Simulation summary

Ca3Ag8Ga [Cm], neutral Ca vacancy (next to 12 Ag, 3 Ca and 1 Ga), 36-atom cell, from the pure elements
functional: DFT-r2SCAN
energy of formation: 1.53 eV